Computed values

- gas-phase negative ion formation via e⁻ + HfCl4(NH3) → HfCl3(NH3) + Cl⁻: PBE0-D3(BJ)//ωB97X-D3(BJ) (remark: not checked against measurements) thermochemical reaction threshold ΔE(0 K) 1.60 eV
- the gas-phase ion-pair formation e⁻ + Co(O2CH)2 → Co(O2CH)⁺ + O2CH⁻ + e⁻: B2GP-PLYP-D3(BJ)//ωB97X-D3(BJ) (remark: not checked against measurements) thermochemical reaction threshold ΔE(0 K) 9.02 eV
- gas-phase dissociative ionization e⁻ + RuEt → Ru + C2H5⁺ + 2 e⁻: r²SCAN-D4//ωB97X-D3(BJ) (remark: not checked against measurements; a species has a lower, rearranged form; an atom's spin-orbit lowering may be too small) thermochemical reaction threshold ΔE(0 K) 10.38 eV
- gas-phase dissociative electron attachment e⁻ + SnMe2(iPr) → SnMe(iPr)⁻ + CH3: r²SCAN-D4//ωB97X-D3(BJ) (remark: not checked against measurements) thermochemical reaction threshold ΔE(0 K) 0.66 eV
- gas-phase dissociative ionization e⁻ + Ta(NtBu)(OH) → Ta(NtBu)⁺ + OH + 2 e⁻: r²SCAN-D4//ωB97X-D3(BJ) (remark: not checked against measurements; a ground state's spin is unsure) thermochemical reaction threshold ΔE(0 K) 11.90 eV
- dissociative ionization of gaseous SiFBr2I into SiFBrI + Br⁺ + 2 e⁻ by electron impact: r²SCAN-D4//ωB97X-D3(BJ) (remark: not checked against measurements) thermochemical reaction threshold ΔE(0 K) 15.58 eV
- gas-phase dissociative electron attachment e⁻ + SiCl2(OMe2) → SiCl(OMe2) + Cl⁻: r²SCAN-D4//ωB97X-D3(BJ) (remark: not checked against measurements) thermochemical reaction threshold ΔE(0 K) 0.80 eV
- gas-phase dissociative electron attachment e⁻ + Mo(C4H6)(CO) → Mo(CO)⁻ + 1,3-C4H6, ligand: butadiene: B2GP-PLYP-D3(BJ)//ωB97X-D3(BJ) (remark: not checked against measurements; a ground state's spin is unsure) thermochemical reaction threshold ΔE(0 K) 2.59 eV
- gas-phase negative ion formation via e⁻ + RhOCl → RhCl + O⁻: CCSD(T)//ωB97X-D3(BJ) (remark: not checked against measurements; some of this molecule's thresholds have a large triples correction) thermochemical reaction threshold ΔE(0 K) 2.56 eV
- gas-phase reaction e + MoO2H2 → MoO2H⁺ + H + 2e with rearrangement of the fragment ion: CCSD(T)//ωB97X-D3(BJ) (remark: not checked against measurements; some of this molecule's thresholds have a large triples correction) thermochemical reaction threshold ΔE(0 K) 11.21 eV
- gas-phase electron-impact dissociative ionization e + SiF2ClBr → SiF2Cl⁺ + Br + 2e: ωB97M-V//ωB97X-D3(BJ) (remark: not checked against measurements) thermochemical reaction threshold ΔE(0 K) 12.59 eV
- gas-phase dissociative electron attachment e⁻ + ZnMe(SMe) → ZnMe + SMe⁻: ωB97M-V//ωB97X-D3(BJ) (remark: not checked against measurements) thermochemical reaction threshold ΔE(0 K) 1.59 eV
- gas-phase negative ion formation via e⁻ + SnFI → SnF + I⁻: r²SCAN-D4//ωB97X-D3(BJ) (remark: not checked against measurements) thermochemical reaction threshold ΔE(0 K) -0.14 eV
- gas-phase DI process e⁻ + AlCl(OSiH3) → 2e⁻ + AlCl⁺ + SiH3O: ωB97M-V//ωB97X-D3(BJ) (remark: not checked against measurements) thermochemical reaction threshold ΔE(0 K) 12.76 eV
- gas-phase electron-impact dissociative ionization e + InFBr2 → InFBr⁺ + Br + 2e: CCSD(T)//ωB97X-D3(BJ) (remark: not checked against measurements) thermochemical reaction threshold ΔE(0 K) 11.48 eV
- the gas-phase dissociative electron attachment e⁻ + PHEt → PEt + H⁻: ωB97M-V//ωB97X-D3(BJ) (remark: not checked against measurements) thermochemical reaction threshold ΔE(0 K) 2.50 eV
- gas-phase DEA pathway from AlCl(SH) to the fragment anion SH⁻ and its neutral counterpart AlCl: B2GP-PLYP-D3(BJ)//ωB97X-D3(BJ) (remark: not checked against measurements) thermochemical reaction threshold ΔE(0 K) -0.16 eV
- gas-phase negative ion formation via e⁻ + ReI2 → ReI + I⁻: r²SCAN-D4//ωB97X-D3(BJ) (remark: not checked against measurements; a ground state's spin is unsure) thermochemical reaction threshold ΔE(0 K) 0.46 eV
- gas-phase dissociative ionization e⁻ + aniline → Ph + NH2⁺ + 2 e⁻: B2GP-PLYP-D3(BJ)//ωB97X-D3(BJ) (remark: this method's mean absolute error is over its lab check's limit) thermochemical reaction threshold ΔE(0 K) 15.49 eV
- the gas-phase dissociative electron attachment e⁻ + GeMe2Br2 → GeMeBr2 + CH3⁻: ωB97M-V//ωB97X-D3(BJ) (remark: not checked against measurements) thermochemical reaction threshold ΔE(0 K) 3.24 eV
- gas-phase dissociative electron attachment e⁻ + AlMe2(GeH3) → AlMe2⁻ + GeH3: PBE0-D3(BJ)//ωB97X-D3(BJ) (remark: not checked against measurements) thermochemical reaction threshold ΔE(0 K) 2.13 eV
- gas-phase electron-impact dissociative ionization e + SeCl2 → SeCl⁺ + Cl + 2e: B2GP-PLYP-D3(BJ)//ωB97X-D3(BJ) (remark: not checked against measurements) thermochemical reaction threshold ΔE(0 K) 11.66 eV
- gas-phase dissociative ionization e⁻ + SnMe2I2 → SnMeI2 + CH3⁺ + 2 e⁻: CCSD(T)//ωB97X-D3(BJ) (remark: not checked against measurements) thermochemical reaction threshold ΔE(0 K) 12.62 eV
- gas-phase negative ion formation via e⁻ + CrS3 → CrS2 + S⁻: CCSD(T)//ωB97X-D3(BJ) (remark: not checked against measurements; some of this molecule's thresholds have a large triples correction) thermochemical reaction threshold ΔE(0 K) 1.42 eV
- the gas-phase dissociative ionization e⁻ + BFCl2 → BCl2 + F⁺ + 2 e⁻: ωB97M-V//ωB97X-D3(BJ) (remark: not checked against measurements) thermochemical reaction threshold ΔE(0 K) 24.60 eV
- gas-phase ion-pair formation e⁻ + NHtBu → (CH3)2CNH⁺ + CH3⁻ + e⁻, parent molecule: tert-butylaminyl radical: ωB97M-V//ωB97X-D3(BJ) (remark: not checked against measurements) thermochemical reaction threshold ΔE(0 K) 9.56 eV
- gas-phase dissociative ionization e⁻ + AlH3(NHMe2) → AlH2(NHMe2) + H⁺ + 2 e⁻: B2GP-PLYP-D3(BJ)//ωB97X-D3(BJ) (remark: not checked against measurements) thermochemical reaction threshold ΔE(0 K) 17.26 eV
- the gas-phase dissociative ionization e⁻ + Ru(CO)(NH3) → Ru(CO) + NH3⁺ + 2 e⁻: ωB97M-V//ωB97X-D3(BJ) (remark: not checked against measurements) thermochemical reaction threshold ΔE(0 K) 11.28 eV
- the gas-phase dissociative electron attachment e⁻ + Hguan → (CH3)2NC(NH)NCH(CH3)2⁻ + iPr, parent molecule: N,N'-diisopropyl-N'',N''-dimethylguanidine: PBE0-D3(BJ)//ωB97X-D3(BJ) (remark: not checked against measurements) thermochemical reaction threshold ΔE(0 K) 1.19 eV
- gas-phase ionizing electron–InH2(NiPr2) collision yielding InH2 + NiPr2⁺ + 2e (fragment ion rearranged): PBE0-D3(BJ)//ωB97X-D3(BJ) (remark: not checked against measurements) thermochemical reaction threshold ΔE(0 K) 7.69 eV
- gas-phase dissociative ionization e⁻ + EtNH2 → CH2NH2⁺ + CH3 + 2 e⁻, parent molecule: ethylamine: PBE0-D3(BJ)//ωB97X-D3(BJ) thermochemical reaction threshold ΔE(0 K) 9.76 eV
- gas-phase ion-pair formation e⁻ + SnH2(OMe)2 → SnH2(OMe)⁻ + OCH3⁺ (rearranged) + e⁻: B2GP-PLYP-D3(BJ)//ωB97X-D3(BJ) (remark: not checked against measurements) thermochemical reaction threshold ΔE(0 K) 8.39 eV